Si-Al-Hf-O-N glass (cation ratio Si:Al:Hf = 50:32:18, N/(N+O) = 0.5)
functional: r2SCAN+rVV10
remark: a learned potential made the glass
Cahill-Pohl minimum thermal conductivity at 300 K: 1.2 W/(m K)
Cahill-Pohl minimum thermal conductivity at high temperature: 1.5 W/(m K)
longitudinal speed of sound: 6.86 km/s
transverse speed of sound: 3.80 km/s

B0.882N0.118:H glass (24 at.% H, ρ = 1.426 g/cm³)
functional: r2SCAN+rVV10
remark: a learned potential made the glass
Cahill-Pohl minimum thermal conductivity at 300 K: 1.5 W/(m K)
Cahill-Pohl minimum thermal conductivity at high temperature: 2.1 W/(m K)
longitudinal speed of sound: 7.92 km/s
transverse speed of sound: 4.89 km/s

amorphous Ta59Y22Al19 oxide
functional: r2SCAN+rVV10
remark: a learned potential made the glass
Cahill-Pohl minimum thermal conductivity at 300 K: 0.85 W/(m K)
Cahill-Pohl minimum thermal conductivity at high temperature: 0.93 W/(m K)
longitudinal speed of sound: 4.52 km/s
transverse speed of sound: 2.42 km/s

zirconium aluminum oxide glass (Al/(Zr+Al) = 0.24)
functional: r2SCAN+rVV10
remark: a learned potential made the glass
Cahill-Pohl minimum thermal conductivity at 300 K: 1.1 W/(m K)
Cahill-Pohl minimum thermal conductivity at high temperature: 1.3 W/(m K)
longitudinal speed of sound: 5.99 km/s
transverse speed of sound: 3.19 km/s

amorphous Si63Al37 oxynitride with 24% N
functional: r2SCAN+rVV10
remark: a learned potential made the glass
Cahill-Pohl minimum thermal conductivity at 300 K: 1.3 W/(m K)
Cahill-Pohl minimum thermal conductivity at high temperature: 1.7 W/(m K)
longitudinal speed of sound: 7.58 km/s
transverse speed of sound: 4.38 km/s

amorphous Sc50Y50 oxide
functional: r2SCAN+rVV10
remark: a learned potential made the glass
Cahill-Pohl minimum thermal conductivity at 300 K: 1.1 W/(m K)
Cahill-Pohl minimum thermal conductivity at high temperature: 1.2 W/(m K)
longitudinal speed of sound: 6.12 km/s
transverse speed of sound: 3.20 km/s

Ge–As–Te glass (33 at.% Ge, 9 at.% As and 58 at.% Te)
functional: r2SCAN+rVV10
remark: a learned potential made the glass; its conductivities tend to be high
Cahill-Pohl minimum thermal conductivity at 300 K: 0.28 W/(m K)
Cahill-Pohl minimum thermal conductivity at high temperature: 0.28 W/(m K)
longitudinal speed of sound: 2.46 km/s
transverse speed of sound: 1.35 km/s

Ge–Si–Se–S glass (25 at.% Ge, 8 at.% Si, 33 at.% Se and 34 at.% S)
functional: r2SCAN+rVV10
remark: a learned potential made the glass; its conductivities tend to be high
Cahill-Pohl minimum thermal conductivity at 300 K: 0.29 W/(m K)
Cahill-Pohl minimum thermal conductivity at high temperature: 0.30 W/(m K)
longitudinal speed of sound: 2.45 km/s
transverse speed of sound: 1.35 km/s

amorphous Zn40Sn23Al21In16 oxide
functional: r2SCAN+rVV10
remark: a learned potential made the glass
Cahill-Pohl minimum thermal conductivity at 300 K: 1.0 W/(m K)
Cahill-Pohl minimum thermal conductivity at high temperature: 1.2 W/(m K)
longitudinal speed of sound: 5.40 km/s
transverse speed of sound: 2.80 km/s

Al-La-O-N glass (cation ratio Al:La = 54:46, N/(N+O) = 0.14)
functional: r2SCAN+rVV10
remark: a learned potential made the glass
Cahill-Pohl minimum thermal conductivity at 300 K: 0.90 W/(m K)
Cahill-Pohl minimum thermal conductivity at high temperature: 1.0 W/(m K)
longitudinal speed of sound: 5.28 km/s
transverse speed of sound: 2.70 km/s

SiAlBOx glass (Si:Al:B = 65:21:14)
functional: r2SCAN+rVV10
remark: a learned potential made the glass; the cells have voids
Cahill-Pohl minimum thermal conductivity at 300 K: 1.1 W/(m K)
Cahill-Pohl minimum thermal conductivity at high temperature: 1.2 W/(m K)
longitudinal speed of sound: 5.94 km/s
transverse speed of sound: 3.48 km/s

AlZrTiOx glass (Al:Zr:Ti = 56:39:5)
functional: r2SCAN+rVV10
remark: a learned potential made the glass
Cahill-Pohl minimum thermal conductivity at 300 K: 1.2 W/(m K)
Cahill-Pohl minimum thermal conductivity at high temperature: 1.5 W/(m K)
longitudinal speed of sound: 6.69 km/s
transverse speed of sound: 3.48 km/s